Q: What does HSE06 give for an O vacancy near the interface of monoclinic ZrO2(001) on amorphous SiO2 (6.2 Å into the amorphous SiO2 from interface 2, at a site bonded to 2 Si) (remark: one site in one model; a metastable level; includes a wider rearrangement of the stack; not converged with the cell's size; this method missed its lab check)?
A: The vertical trap level, charge +2 to +1, above the monoclinic ZrO2 valence band edge is 5.39 eV, the reorganization energy in the final charge state, q = +2 → +1 is 2.12 eV, the vertical trap level, charge +1 to +2, above the monoclinic ZrO2 valence band edge is 1.07 eV, the reorganization energy in the final charge state, q = +1 → +2 is 2.20 eV and the ΔQ (+2/+1) is 3.1 amu^½ Å.